DFT results

BiSbTe3, sheet; LDA; ionization potential 5.33 eV
CuBr (copper(I) bromide), two-dimensional crystal, at the lattice parameters of CuI; PBE; ionization potential 5.17 eV
InBiSe2Te, two-dimensional crystal, +1% in-plane biaxial strain; PBE0@PBE (remark: doubtful); ionization potential 6.47 eV
SnS (tin monosulfide), two-dimensional crystal; LDA; ionization potential 4.78 eV
SnHgCl4, two-dimensional crystal; PBEsol; ionization potential 6.88 eV
GeSSe, two-dimensional crystal; PBE (remark: doubtful); ionization potential 6.05 eV
HfSSe, two-dimensional crystal, uniaxially strained by +1.6% along a shortest lattice vector; r2SCAN (remark: doubtful); ionization potential 5.96 eV
ordered MoS1.5Te0.5, two-dimensional crystal, +3% in-plane biaxial strain; PBEsol; ionization potential 5.42 eV
NbOBrI, sheet, -1.5% biaxial strain in its plane; PBEsol; ionization potential 5.25 eV
In3Se2S, two-dimensional crystal; HSE06@PBE; ionization potential 6.52 eV
BiSbSeTe2, two-dimensional crystal; PBE; ionization potential 5.20 eV
InCl, sheet; LDA; ionization potential 5.29 eV
SnCl2 (stannous chloride), two-dimensional crystal; HSE03; ionization potential 7.08 eV
SnO (tin monoxide), two-dimensional crystal; TPSS; ionization potential 5.15 eV
PbAsSe, two-dimensional crystal; PBEsol; ionization potential 5.73 eV
BiSbSe3, two-dimensional crystal, +1.2% in-plane biaxial strain; HSE03 (remark: doubtful); ionization potential 5.95 eV
Sb2Te3 (antimony telluride), two-dimensional crystal; revPBE+D3(BJ); ionization potential 4.83 eV
ordered SnS1.5Se0.5, two-dimensional crystal; HSE06; ionization potential 6.77 eV
Sn3SSe5, sheet, +2% biaxial strain in its plane; HSE03 (remark: doubtful); ionization potential 6.62 eV
GaTe (gallium telluride), two-dimensional crystal, +2.4% in-plane biaxial strain; revTPSS; ionization potential 5.31 eV
Y2OSe2, sheet, on the lattice of Bi2OSe2; PBEsol; ionization potential 4.81 eV
ordered In0.75Ga0.25Te, two-dimensional crystal; BLYP; ionization potential 5.07 eV
CdO, sheet, on the lattice of SnO; PBE; ionization potential 5.32 eV
SnSSe, two-dimensional crystal; PBE (remark: doubtful); ionization potential 6.07 eV
HfS2 (hafnium disulfide), two-dimensional crystal, at the lattice parameters of HfSe2; PBEsol; ionization potential 6.55 eV
ScAsSe2Te, two-dimensional crystal, at the lattice parameters of ScSbSe2Te; AM05 (remark: doubtful); ionization potential 4.96 eV
SrPbPBr, sheet, on the lattice of SrPbPI; PBEsol (remark: doubtful); ionization potential 6.04 eV
GeS (germanium monosulfide), two-dimensional crystal, uniaxially strained in-plane by -0.8%, normal to a shortest lattice vector; PBE; ionization potential 4.51 eV
CdSnSe2, two-dimensional crystal; HSE06 (remark: doubtful); ionization potential 5.03 eV
Ge2SSe, sheet; PBE0@PBE; ionization potential 4.75 eV
BiSbS3, two-dimensional crystal, -0.8% in-plane biaxial strain; PBE (remark: doubtful); ionization potential 6.15 eV
FeMnP2S6, two-dimensional crystal; PBEsol; ionization potential 5.23 eV